Computed values

amorphous SiBCN containing 8 atomic percent hydrogen (modeled as Si<sub>28</sub>B<sub>24</sub>N<sub>54</sub>C<sub>8</sub>H<sub>10</sub>), reaction B-C + NH3 → B-NH2 + H-C of one molecule with one B-C bond, single representative site, B-C length 1.62 Å, attacked B coordination 2 N + 1 C, leaving C coordination 3 B + 1 Si, angles at C of 104, 113 and 133 deg to the bond by r2SCAN on r2SCAN+rVV10 geometries (remark: not checked against measurements; the glass is a bond-switching model; other bonds change too; this glass's gap and easiest reactions may be those of defects) => E(pre-reaction complex) − E(empty glass) − E(free molecule) -0.60 eV
amorphous SiO2, reaction Si-O + NH3 → Si-NH2 + H-O of one molecule with one Si-O bond, at one 1.65 Å bond picked for a low transition state and for a low product, with the attacked Si bonded to 4 O, and the leaving O to 2 Si at an angle of 157° to the bond by PBE0-D3(BJ) on r2SCAN+rVV10 geometries (remark: not checked against measurements; a learned potential made the glass) => E(pre-reaction complex) − E(empty glass) − E(free molecule) -0.30 eV